Computed values

- 4H-SiC (space group P63mc), Ca on Si's site, 4H polytype, quasi-cubic (k) Si site, charge -2, no free-carrier scattering, 1e20 defects/cm³, 300 K, relaxation-time approximation: PBEsol (partly with r2SCAN force constants) + T-matrix and Boltzmann transport (remark: the same calculation in r2SCAN missed its lab check on dopants that give free carriers; the defect's scattering is probably a little low; from a small supercell, whose images affect the defect strongly) frequency below which phonons contribute 50% of κ_L 2.6 THz, phonon mean free path at 50% cumulative thermal conductivity 1400 nm